## Mn2FeGe5 (P-4n2), at 600 K
DFT (r2SCAN) results
third-order force as a percentage of the second-order force for classical thermal displacements: 25
Γ_4ph as a percentage of Γ_total for heat-carrying phonons: 12
percentage of lattice thermal conductivity from wave-like tunnelling: 48

## BaSrAg2S2F2 (P4mm), holes
HSE06+SOC results
Seebeck coefficient S at T = 600 K and doping concentration 1e+18 cm⁻³: 697 uV/K
Seebeck coefficient S at T = 600 K and doping concentration 1e+19 cm⁻³: 499 uV/K
Seebeck coefficient S at T = 600 K and doping concentration 1e+20 cm⁻³: 301 uV/K
Seebeck coefficient S at T = 600 K and doping concentration 1e+21 cm⁻³: 108 uV/K

## Mg6SnO8 (Fm-3m), at 300 K
DFT (r2SCAN) results
lattice thermal conductivity: 11 W/(m K)
lattice thermal conductivity without isotope scattering: 12 W/(m K)
phonon thermal conductivity κph in grains of size 100 nm: 7.1 W/(m K)
lattice component of thermal diffusivity: 3.8 mm²/s
heat capacity at constant volume (Cv): 3.01 MJ/(m³ K)
Cv-weighted anharmonic phonon linewidth as % of frequency: 1.6

## MgCdO2 (R-3m), at 300 K
DFT (r2SCAN) results
median mean free path (MFP) of heat-conducting phonons: 20 nm
median group velocity of heat-carrying phonons: 3.1 km s⁻¹
median τ of heat-carrying phonons: 6.4 ps

## C15 MgCu2
DFT (r2SCAN) results
remark: without LO-TO splitting
ω_max(Γ): 308 1/cm

## Ca2B2O5 (calcium pyroborate) (P21/c), electrons
r²SCAN+SOC results
Seebeck coefficient S at T = 600 K and doping concentration 1e+18 cm⁻³: -503 uV/K
Seebeck coefficient S at T = 600 K and doping concentration 1e+19 cm⁻³: -308 uV/K
Seebeck coefficient S at T = 600 K and doping concentration 1e+20 cm⁻³: -132 uV/K

## Bi3AsS6 (Cmc21)
r²SCAN+SOC results
remark: The undoped crystal's own electrons and holes change the coefficient by 10 μV/K or more up to 10¹⁸ per cm³ at 900 K, and the second set's often at heavier doping and lower temperature too. Those values hang on the gap, and on giving electrons and holes the same relaxation time. r2SCAN usually makes a gap too narrow. HSE06 gives these bands a gap of 1.38 eV
intrinsic a-axis conductivity normalised by the relaxation time τ at 600 K: 0.00027 ×10¹⁸ per Ω m s
intrinsic a-axis conductivity normalised by the relaxation time τ at 900 K: 0.014 ×10¹⁸ per Ω m s
intrinsic σ/τ along b at 600 K: 0.00043 ×10¹⁸ per Ω m s
intrinsic σ/τ along b at 900 K: 0.021 ×10¹⁸ per Ω m s
c-axis electrical conductivity per relaxation time σ/τ of the undoped material at 600 K: 0.00049 ×10¹⁸ per Ω m s
c-axis electrical conductivity per relaxation time σ/τ of the undoped material at 900 K: 0.024 ×10¹⁸ per Ω m s

## Sr2V2O7 (strontium pyrovanadate) (C2/m), holes
r²SCAN+SOC results
Seebeck coefficient S at room temperature and doping concentration 1e+18 cm⁻³: 668 uV/K
Seebeck coefficient S at room temperature and doping concentration 1e+19 cm⁻³: 470 uV/K
Seebeck coefficient S at room temperature and doping concentration 1e+20 cm⁻³: 276 uV/K
Seebeck coefficient S at room temperature and doping concentration 1e+21 cm⁻³: 110 uV/K

## LaCr(PO4)2 (P-3)
r²SCAN+U results
vib. free energy (50 K): 91 meV per atom
vib. free energy (100 K): 89 meV per atom
vib. free energy (200 K): 81 meV per atom
vib. free energy (298 K): 67 meV per atom
vib. free energy (600 K): -8 meV per atom
vib. free energy (1000 K): -159 meV per atom

## CaAl2TiO6 (C2/c), electrons
HSE06+SOC results
remark: The electrons are so heavy that they may hop rather than move in bands, which the calculation assumes
Seebeck coefficient S at T = 600 K and doping concentration 1e+18 cm⁻³: -821 uV/K
Seebeck coefficient S at T = 600 K and doping concentration 1e+19 cm⁻³: -623 uV/K
Seebeck coefficient S at T = 600 K and doping concentration 1e+20 cm⁻³: -424 uV/K
Seebeck coefficient S at T = 600 K and doping concentration 1e+21 cm⁻³: -225 uV/K

## SrAg2SnSeS3 (P1)
r²SCAN+rVV10 and r²SCAN results
maximum longitudinal piezoelectric coefficient e33*: 0.29 C/m2
largest longitudinal piezoelectric charge coefficient: 9.1 pC/N
maximum shear piezoelectric coefficient d: 18.6 pC/N
absolute value of the hydrostatic piezoelectric modulus dh: 3.2 pC/N
highest longitudinal piezoelectric coefficient g: 64.4 mV m/N
max. coupling kt²: 0.8 %

## AsS2 (P21)
r²SCAN+rVV10 results
one-dimensional r.m.s. amplitude of vibration of arsenic atoms at 0 K: 0.048 Å
one-dimensional r.m.s. amplitude of vibration of sulfur atoms at 0 K: 0.058 Å